Calculated properties

Formula  Space group  System  Functional  CBM effective mass [m0]
CdZnSi$_{2}$O$_{6}$  R3  +4.5% equibiaxial strain in (0001)  PBE+D3(BJ)  0.27